DFT results

[HSE] monoclinic HfO2 in P21/c, Y on Hf's site next to interstitial Cu, charge +1, spin 1/2, about C1 symmetry, nucleus: Cu with 4 O at 1.90 to 1.92 Å and 2 Hf at 2.55 Å, part of the defect and with the most spin: atomic spin population (Voronoi partitioning) = 0.635 electrons, site-projected net spin of s character (PAW sphere) = -0.001 electrons, p-projected spin magnetization within the atom's PAW sphere = -0.006 electrons, atomic d spin population ρ_d (PAW sphere) = 0.657 electrons
[r2SCAN on HSE06 geometries] 4H-SiC in P63mc, Ga substitutional on Si neighboring a F interstitial, 4H polytype, charge -1, spin 1/2, on the hexagonal site of Si, about C1 symmetry, nucleus: Si with 4 C at 1.83 to 1.89 Å, 1.83 Å from the atom with the most spin, mean of 2 alike (remark: this charge is never the stable one): atomic spin population (Voronoi partitioning) = 0.008 electrons